Calculated properties

DFT-r2SCAN gives Zr substituting for Ir at the Σ5 (310)[001] symmetric tilt grain boundary in CsCl-type IrAl (substituting on the most compressed Ir site, one solute atom per 0.85 nm²) (remark: not checked against measurements) a segregation energy from a substitutional site in bulk IrAl (negative if bound) of -0.43 eV.